Relaxed structures from a DFT study of interstitial B at the Lomer edge dislocation in C (Fd-3m)

They can include metastable forms and reference structures, such as a clean host or a free molecule. Learned potentials proposed many of the starting structures, and made any amorphous part.

The host after the guest has left (C560), relaxed in r2SCAN:
560
Lattice="12.608 -12.6352 -1.2587 12.6073 12.6352 1.2585 0 0 10.0687" pbc="T T T"
C 12.616 -11.268 0.001
C 13.986 -10.376 0
C 11.479 -10.328 0
C 12.911 -7.663 -0.003
C 15.449 -7.687 -0.002
C 7.976 -7.568 -0.004
C 10.436 -7.632 -0.003
C 11.687 -6.758 -0.004
C 14.192 -6.767 -0.004
C 16.755 -6.786 -0.002
C 6.723 -6.734 -0.003
C 9.223 -6.741 -0.003
C 5.484 -4.231 -0.002
C 7.962 -4.232 -0.003
C 10.393 -4.133 -0.004
C 12.855 -4.068 -0.006
C 15.404 -4.03 -0.011
C 18.076 -4.013 0.004
C 6.723 -3.434 -0.003
C 4.315 -3.304 -0.002
C 9.13 -3.305 -0.004
C 19.485 -3.284 0.032
C 11.546 -3.188 -0.005
C 14.039 -3.138 -0.009
C 16.605 -3.061 -0.02
C 22.071 -3.111 0.021
C 5.923 -0.849 -0.002
C 7.518 -0.849 -0.003
C 0.998 -0.469 0.001
C 3.503 -0.544 -0.001
C 9.933 -0.543 -0.004
C 12.425 -0.459 -0.006
C 14.906 -0.374 -0.009
C 23.693 -0.417 0.002
C 21.133 -0.293 0.013
C 20.721 -4.088 0.051
C 17.587 -1.076 1.04
C 13.946 -2.241 1.248
C 16.522 -2.149 1.204
C 15.085 -1.285 1.241
C 18.222 1.703 1.249
C 20.407 1.67 1.247
C 12.481 -12.155 1.262
C 14.07 -9.482 1.258
C 11.565 -9.438 1.259
C 12.871 -8.559 1.257
C 15.416 -8.599 1.258
C 10.401 -8.502 1.256
C 6.724 -5.9 1.256
C 9.223 -5.895 1.256
C 11.686 -5.875 1.255
C 14.192 -5.859 1.254
C 16.758 -5.86 1.256
C 5.472 -5.066 1.256
C 7.976 -5.067 1.256
C 10.434 -5.003 1.255
C 12.905 -4.965 1.254
C 15.447 -4.941 1.25
C 18.043 -4.936 1.259
C 6.722 -2.626 1.256
C 4.382 -2.438 1.257
C 9.063 -2.439 1.255
C 11.453 -2.294 1.254
C 22.147 -2.181 1.269
C 5.639 -1.676 1.257
C 7.806 -1.676 1.256
C 3.324 -1.432 1.258
C 10.119 -1.432 1.255
C 12.58 -1.352 1.252
C 23.579 -1.304 1.265
C 21.16 -1.076 1.268
C 5.171 1.188 1.258
C 8.271 1.187 1.257
C 2.54 1.313 1.258
C 10.897 1.315 1.256
C 13.416 1.382 1.256
C 22.755 1.447 1.26
C 15.852 1.5 1.261
C 6.722 2.07 1.258
C 3.978 2.185 1.258
C 9.465 2.182 1.258
C 12.058 2.261 1.257
C 14.547 2.336 1.264
C 21.675 2.437 1.252
C 16.958 2.466 1.257
C 19.324 2.632 1.25
C 5.431 4.897 1.259
C 8.025 4.89 1.261
C 10.612 4.938 1.26
C 13.141 4.976 1.258
C 15.613 5.013 1.256
C 18.076 5.071 1.255
C 6.732 5.826 1.262
C 9.317 5.83 1.264
C 11.867 5.863 1.261
C 14.366 5.883 1.258
C 16.829 5.899 1.256
C 15.661 8.504 1.257
C 10.675 8.589 1.271
C 13.204 8.564 1.261
C 14.507 9.446 1.259
C 12.017 9.485 1.264
C 17.624 -0.318 2.439
C 12.616 -11.268 2.52
C 13.986 -10.376 2.518
C 11.479 -10.329 2.521
C 12.912 -7.663 2.515
C 15.449 -7.686 2.517
C 7.976 -7.571 2.514
C 10.436 -7.633 2.515
C 11.687 -6.758 2.514
C 14.193 -6.766 2.514
C 16.755 -6.784 2.517
C 6.724 -6.735 2.514
C 9.223 -6.742 2.514
C 5.484 -4.231 2.515
C 7.963 -4.232 2.514
C 10.397 -4.132 2.513
C 12.864 -4.067 2.511
C 15.419 -4.021 2.5
C 18.044 -3.984 2.496
C 20.662 -4.009 2.52
C 6.724 -3.433 2.515
C 4.314 -3.304 2.516
C 9.133 -3.305 2.514
C 11.553 -3.188 2.512
C 14.057 -3.139 2.506
C 16.657 -3.065 2.485
C 19.369 -3.145 2.525
C 22.035 -3.093 2.523
C 5.924 -0.849 2.516
C 7.52 -0.849 2.515
C 0.996 -0.468 2.519
C 3.502 -0.544 2.517
C 9.941 -0.544 2.514
C 12.447 -0.465 2.512
C 14.975 -0.409 2.503
C 23.687 -0.416 2.523
C 21.109 -0.292 2.517
C 5.002 0.311 2.517
C 8.441 0.311 2.516
C 2.4 0.428 2.518
C 11.042 0.429 2.514
C 13.566 0.488 2.511
C 16.066 0.574 2.492
C 22.595 0.572 2.531
C 18.528 0.845 2.488
C 20.139 0.844 2.502
C 6.723 2.993 2.518
C 4.044 3.089 2.517
C 9.402 3.085 2.518
C 11.98 3.154 2.517
C 14.473 3.213 2.518
C 16.908 3.319 2.514
C 21.742 3.303 2.514
C 19.329 3.434 2.512
C 5.411 3.966 2.518
C 8.038 3.961 2.52
C 10.642 4.029 2.52
C 13.177 4.083 2.519
C 15.644 4.145 2.516
C 18.087 4.236 2.513
C 20.571 4.231 2.514
C 9.328 6.743 2.537
C 16.832 6.743 2.515
C 6.741 6.753 2.525
C 11.874 6.769 2.523
C 14.371 6.763 2.517
C 15.622 7.635 2.516
C 8.073 7.652 2.545
C 10.629 7.676 2.528
C 13.155 7.668 2.52
C 14.6 10.34 2.518
C 12.112 10.385 2.522
C 13.469 11.278 2.519
C 16.591 -2.178 3.747
C 19.357 -2.087 3.7
C 17.785 -1.196 3.715
C 12.473 -12.158 3.778
C 14.07 -9.482 3.776
C 11.564 -9.44 3.777
C 12.871 -8.559 3.776
C 15.416 -8.598 3.776
C 10.4 -8.504 3.775
C 6.724 -5.9 3.772
C 9.224 -5.895 3.772
C 11.687 -5.874 3.772
C 14.194 -5.855 3.77
C 16.757 -5.851 3.775
C 19.338 -5.857 3.781
C 5.472 -5.066 3.773
C 7.976 -5.067 3.772
C 10.435 -5.003 3.772
C 12.908 -4.963 3.77
C 15.451 -4.936 3.767
C 18.039 -4.913 3.778
C 6.723 -2.625 3.773
C 4.38 -2.438 3.775
C 9.066 -2.439 3.772
C 11.463 -2.295 3.77
C 13.975 -2.247 3.765
C 22.092 -2.189 3.778
C 5.638 -1.675 3.774
C 7.807 -1.676 3.773
C 3.32 -1.432 3.776
C 10.125 -1.432 3.772
C 12.596 -1.354 3.768
C 15.132 -1.297 3.759
C 23.536 -1.307 3.779
C 20.906 -1.194 3.76
C 5.171 1.189 3.776
C 8.273 1.187 3.775
C 2.539 1.313 3.776
C 10.903 1.312 3.773
C 13.433 1.371 3.77
C 15.909 1.445 3.761
C 22.755 1.445 3.782
C 18.24 1.669 3.76
C 20.417 1.669 3.768
C 6.722 2.071 3.777
C 3.978 2.185 3.776
C 9.467 2.182 3.776
C 12.065 2.259 3.773
C 14.57 2.311 3.768
C 16.979 2.441 3.764
C 21.678 2.436 3.774
C 19.329 2.619 3.766
C 5.43 4.898 3.779
C 8.024 4.891 3.782
C 10.613 4.937 3.783
C 13.141 4.975 3.777
C 15.615 5.011 3.773
C 18.078 5.068 3.772
C 6.729 5.829 3.782
C 9.318 5.83 3.788
C 11.868 5.863 3.78
C 14.367 5.882 3.775
C 16.83 5.897 3.773
C 15.659 8.504 3.775
C 10.656 8.597 3.782
C 13.197 8.566 3.778
C 14.503 9.447 3.777
C 12.006 9.488 3.78
C 12.612 -11.272 5.035
C 13.984 -10.377 5.034
C 11.473 -10.335 5.035
C 12.912 -7.662 5.032
C 15.45 -7.683 5.034
C 7.976 -7.571 5.03
C 10.436 -7.633 5.032
C 11.687 -6.758 5.031
C 14.194 -6.764 5.031
C 16.757 -6.776 5.036
C 6.723 -6.735 5.029
C 9.223 -6.742 5.03
C 5.484 -4.231 5.031
C 7.964 -4.232 5.031
C 10.398 -4.132 5.03
C 12.865 -4.066 5.027
C 15.416 -4.023 5.025
C 18.027 -3.963 5.035
C 20.655 -3.978 5.042
C 6.723 -3.433 5.031
C 4.313 -3.303 5.032
C 9.134 -3.305 5.03
C 11.555 -3.188 5.028
C 14.061 -3.141 5.025
C 16.653 -3.076 5.022
C 22.022 -3.092 5.04
C 19.344 -3.008 5.036
C 5.924 -0.848 5.033
C 7.521 -0.849 5.032
C 0.989 -0.47 5.036
C 3.5 -0.544 5.034
C 9.944 -0.545 5.03
C 12.454 -0.468 5.027
C 14.987 -0.415 5.019
C 23.67 -0.424 5.038
C 17.607 -0.312 5.006
C 21.053 -0.322 5.035
C 5.001 0.312 5.034
C 8.442 0.31 5.032
C 2.397 0.428 5.035
C 11.045 0.428 5.03
C 13.575 0.483 5.025
C 22.566 0.547 5.037
C 16.086 0.559 5.015
C 18.524 0.846 5.022
C 20.127 0.839 5.029
C 6.723 2.995 5.036
C 4.044 3.09 5.035
C 9.402 3.086 5.036
C 11.983 3.152 5.033
C 14.483 3.202 5.026
C 16.914 3.308 5.025
C 21.741 3.299 5.034
C 19.329 3.427 5.029
C 5.411 3.969 5.037
C 8.037 3.964 5.038
C 10.643 4.029 5.037
C 13.181 4.078 5.031
C 15.649 4.139 5.028
C 18.089 4.23 5.028
C 20.57 4.227 5.031
C 16.831 6.744 5.031
C 9.313 6.768 5.044
C 11.868 6.773 5.037
C 14.369 6.764 5.033
C 15.62 7.635 5.033
C 8.038 7.706 5.049
C 10.617 7.686 5.04
C 13.15 7.67 5.036
C 14.592 10.34 5.035
C 12.086 10.383 5.038
C 13.457 11.278 5.036
C 12.474 -12.159 6.294
C 14.069 -9.482 6.292
C 11.564 -9.44 6.291
C 12.871 -8.559 6.29
C 15.415 -8.598 6.292
C 10.399 -8.504 6.29
C 6.723 -5.9 6.288
C 9.223 -5.895 6.288
C 11.686 -5.874 6.288
C 14.192 -5.855 6.289
C 16.758 -5.842 6.297
C 19.338 -5.845 6.301
C 5.471 -5.066 6.289
C 7.976 -5.067 6.289
C 10.434 -5.003 6.288
C 12.906 -4.963 6.287
C 15.448 -4.934 6.289
C 18.044 -4.889 6.304
C 6.722 -2.626 6.29
C 4.379 -2.438 6.291
C 9.065 -2.439 6.289
C 11.46 -2.295 6.286
C 13.966 -2.245 6.283
C 16.573 -2.17 6.284
C 22.09 -2.191 6.301
C 19.357 -2.063 6.331
C 5.637 -1.675 6.291
C 7.806 -1.676 6.29
C 3.319 -1.432 6.292
C 10.124 -1.432 6.288
C 12.592 -1.354 6.285
C 15.119 -1.293 6.28
C 23.53 -1.31 6.297
C 17.743 -1.167 6.296
C 20.89 -1.2 6.307
C 5.17 1.189 6.293
C 8.273 1.187 6.291
C 2.538 1.312 6.293
C 10.902 1.313 6.289
C 13.43 1.373 6.283
C 22.741 1.43 6.296
C 15.895 1.456 6.274
C 18.233 1.677 6.286
C 20.41 1.658 6.296
C 6.722 2.071 6.293
C 3.978 2.186 6.293
C 9.467 2.182 6.292
C 12.065 2.258 6.288
C 14.566 2.315 6.279
C 16.973 2.447 6.282
C 21.672 2.429 6.294
C 19.327 2.618 6.29
C 5.43 4.906 6.296
C 8.021 4.901 6.297
C 10.609 4.944 6.295
C 13.14 4.976 6.289
C 15.614 5.011 6.286
C 18.077 5.068 6.286
C 6.726 5.845 6.299
C 9.308 5.846 6.299
C 11.865 5.866 6.292
C 14.366 5.882 6.289
C 16.83 5.897 6.288
C 15.657 8.505 6.291
C 10.65 8.6 6.297
C 13.193 8.567 6.294
C 14.5 9.447 6.293
C 11.997 9.488 6.296
C 11.477 -10.33 7.548
C 12.911 -7.663 7.548
C 15.449 -7.685 7.549
C 7.976 -7.569 7.546
C 10.436 -7.632 7.548
C 11.687 -6.758 7.547
C 14.192 -6.766 7.547
C 6.723 -6.734 7.546
C 9.223 -6.741 7.547
C 5.483 -4.231 7.548
C 7.962 -4.232 7.547
C 10.394 -4.133 7.546
C 12.858 -4.067 7.544
C 15.407 -4.019 7.548
C 6.723 -3.434 7.548
C 4.314 -3.304 7.549
C 9.131 -3.305 7.547
C 11.548 -3.188 7.545
C 14.046 -3.137 7.544
C 5.923 -0.849 7.549
C 7.519 -0.849 7.549
C 9.938 -0.544 7.547
C 12.441 -0.463 7.543
C 14.953 -0.399 7.535
C 17.51 -0.249 7.54
C 8.44 0.31 7.549
C 11.04 0.429 7.546
C 13.561 0.488 7.54
C 16.051 0.587 7.526
C 9.401 3.087 7.55
C 11.979 3.155 7.546
C 14.472 3.214 7.538
C 16.905 3.321 7.539
C 21.739 3.299 7.55
C 19.328 3.434 7.545
C 10.641 4.031 7.55
C 13.176 4.083 7.543
C 15.643 4.146 7.541
C 18.086 4.235 7.544
C 20.57 4.23 7.546
C 16.831 6.744 7.547
C 14.368 6.764 7.548
C 15.62 7.635 7.548
C 12.615 -11.269 7.551
C 13.985 -10.377 7.55
C 16.756 -6.78 7.551
C 20.672 -3.987 7.575
C 18.031 -3.949 7.586
C 16.627 -3.051 7.556
C 22.044 -3.097 7.564
C 19.374 -3.011 7.614
C 0.991 -0.471 7.552
C 3.5 -0.544 7.551
C 23.675 -0.426 7.556
C 21.058 -0.338 7.574
C 5.001 0.311 7.55
C 2.398 0.427 7.551
C 22.568 0.543 7.558
C 20.114 0.823 7.564
C 18.496 0.858 7.554
C 6.723 2.996 7.551
C 4.044 3.091 7.551
C 5.411 3.97 7.552
C 8.037 3.966 7.552
C 9.311 6.775 7.557
C 11.868 6.772 7.551
C 8.032 7.724 7.563
C 10.618 7.686 7.555
C 13.15 7.67 7.551
C 14.591 10.339 7.551
C 12.083 10.382 7.554
C 13.455 11.277 7.552
C 12.482 -12.156 8.81
C 14.069 -9.482 8.808
C 11.565 -9.439 8.808
C 12.871 -8.559 8.807
C 15.415 -8.599 8.808
C 10.4 -8.502 8.806
C 6.723 -5.9 8.806
C 9.223 -5.895 8.806
C 11.685 -5.875 8.805
C 14.19 -5.859 8.805
C 16.756 -5.855 8.808
C 19.346 -5.871 8.812
C 5.471 -5.066 8.807
C 7.975 -5.067 8.806
C 10.433 -5.003 8.806
C 12.904 -4.964 8.804
C 15.444 -4.94 8.804
C 18.044 -4.924 8.813
C 6.721 -2.626 8.807
C 4.381 -2.438 8.808
C 9.061 -2.439 8.806
C 11.446 -2.294 8.804
C 13.923 -2.237 8.802
C 22.163 -2.198 8.829
C 16.439 -2.125 8.807
C 5.637 -1.676 8.808
C 7.804 -1.676 8.807
C 3.322 -1.433 8.809
C 10.116 -1.432 8.806
C 12.571 -1.352 8.803
C 15.053 -1.286 8.8
C 23.558 -1.316 8.817
C 5.17 1.189 8.809
C 8.271 1.188 8.808
C 2.539 1.313 8.809
C 10.896 1.315 8.805
C 13.415 1.382 8.8
C 22.752 1.443 8.808
C 15.851 1.501 8.788
C 18.216 1.709 8.799
C 20.4 1.662 8.813
C 6.722 2.071 8.809
C 3.978 2.185 8.809
C 9.465 2.182 8.808
C 12.058 2.261 8.804
C 14.547 2.334 8.791
C 21.671 2.432 8.809
C 16.954 2.47 8.797
C 19.323 2.631 8.804
C 5.43 4.903 8.81
C 8.023 4.896 8.81
C 10.611 4.941 8.808
C 13.14 4.976 8.806
C 15.612 5.013 8.804
C 18.076 5.071 8.804
C 6.73 5.838 8.812
C 9.314 5.839 8.81
C 11.866 5.865 8.809
C 14.365 5.883 8.806
C 16.829 5.899 8.805
C 15.658 8.504 8.808
C 10.66 8.595 8.814
C 13.197 8.565 8.81
C 14.502 9.446 8.809
C 12.005 9.486 8.813
C 20.999 -1.239 8.867
C 17.438 -0.986 8.866
C 19.633 -2.187 9.065
C 18.576 -1.411 9.647
C 17.252 -0.063 10.046
C 5.002 0.311 10.068
C 8.439 0.31 10.066
C 2.4 0.428 10.068
C 11.034 0.429 10.065
C 13.542 0.492 10.062
C 22.597 0.571 10.062
C 15.956 0.669 10.065
C 20.128 0.832 10.066
C 18.422 0.904 10.054
C 6.723 2.994 10.068
C 4.044 3.089 10.068
C 9.401 3.086 10.067
C 11.978 3.155 10.065
C 14.471 3.217 10.063
C 16.903 3.326 10.062
C 21.741 3.303 10.064
C 19.327 3.439 10.062
C 5.412 3.967 10.068
C 8.038 3.962 10.069
C 10.641 4.03 10.067
C 13.176 4.084 10.065
C 15.641 4.149 10.064
C 18.085 4.239 10.063
C 20.57 4.233 10.064
C 16.831 6.744 10.065
C 9.324 6.754 10.069
C 11.873 6.77 10.07
C 14.37 6.763 10.067
C 15.621 7.635 10.066
C 8.061 7.675 10.075
C 10.626 7.68 10.073
C 13.154 7.669 10.069
C 14.597 10.339 10.068
C 12.105 10.381 10.072
C 13.464 11.276 10.07
